H–Si(111) (one Si–H bond per surface Si), band of the antisymmetric C-H stretch of CH3 bonded to Si (6 modes per cell) at the reacting site after the step Si-H* + SiMe3(NMe2) → Si-SiMe3* + HNMe2, 1.2 nm² cell by r2SCAN+rVV10 (remark: the product may have lower forms) → lowest harmonic frequency in the band 3090 cm^-1, harmonic vibrational frequency of the band's highest mode 3116 cm^-1, harmonic vibrational wavenumber for light polarised along the surface normal 3093 cm^-1, harmonic IR band position for light polarized parallel to the surface 3098 cm^-1
SiO₂ (amorphous, surface OSiMe3: 2.1 nm⁻², surface OH: 2.1 nm⁻²), band of the rock of CH3 bonded to Si (mixed with the antisymmetric Si-C stretch of CH3 bonded to Si; the 2nd highest in wavenumber of 3 such; 6 modes per cell), 1.5 nm² cell by r2SCAN+rVV10 (remark: such values missed their lab check in r2SCAN+rVV10; one small patch, and a learned potential made the glass) → lowest harmonic frequency in the band 763 cm^-1, harmonic vibrational frequency of the band's highest mode 775 cm^-1
(0001) face of beta-Si₃N₄ carrying 6.0 NH₂ sites and 6.0 NH sites per nm², band of the C-H stretch of CH3 bonded to N (the highest in wavenumber of 3 such; 3 modes per cell) at the reacting site after the step N-H* + Hf(NMe2)4 → N-Hf(NMe2)3* + HNMe2, 1.5 nm² cell by r2SCAN+rVV10 (remark: such values missed their lab check in r2SCAN+rVV10; the product may have lower forms) → lowest harmonic frequency in the band 3068 cm^-1, harmonic vibrational frequency of the band's highest mode 3093 cm^-1, harmonic vibrational wavenumber for light polarised along the surface normal 3082 cm^-1, harmonic IR band position for light polarized parallel to the surface 3076 cm^-1
hydroxylated α-Al2O3(0001), with 15.3 bridging OH per nm², band of the bend of OH bonded to two Al (2 modes per cell) at the reacting site after the step O-H* + SiH2Cl2 → O-SiH2Cl* + HCl, 1.4 nm² cell by r2SCAN+rVV10 (remark: such values missed their lab check in r2SCAN+rVV10; the product may have lower forms; less sure, as it couples to atoms that were held) → lowest harmonic frequency in the band 853 cm^-1, harmonic vibrational frequency of the band's highest mode 861 cm^-1, harmonic vibrational wavenumber for light polarised along the surface normal 859 cm^-1, harmonic IR band position for light polarized parallel to the surface 853 cm^-1